Nb2RhCo2 [P4/mbm], Ag substituting for Rh, 1 in 6
functional: GGA-PBEsol
substitution energy: 0.97 eV

F6GaK2Tl [R-3], Se replacing F (SeF), 1-in-18 replacement
functional: GGA-PBEsol
substitution energy: 4.84 eV